Computed values

Formula & System & Theory & Remark & Infrared intensity per cell for polarization perpendicular to the surface [km/mol] \\
\hline
amorphous SiO2 with 4.1 OH/nm² & band of the antisymmetric C-H stretch of CH3 bonded to Si (4 modes per cell) at the reacting site after the step O-H* + SiMe3(NMe2) → O-SiMe2(NMe2)* + CH4, cell area 1.5 nm² & r2SCAN+rVV10 & not checked against measurements; one small patch, and a learned potential made the glass; noisy force constants; the product may have lower forms & 8.6 \\
NH2/NH-terminated β-Si3N4(0001) (6.0 NH2 nm⁻², 6.0 NH nm⁻²) & band of the N-H stretch of weakly hydrogen-bonded NH bonded to two Si (one mode per cell) at the reacting site before the step N-MoF5* + NH3 → N-MoF4(NH2)* + HF (earlier: MoF6 binds at N-H and loses F as HF; one surface proton had also moved), cell area 1.5 nm² & rev-vdW-DF2 & not checked against measurements & 14 \\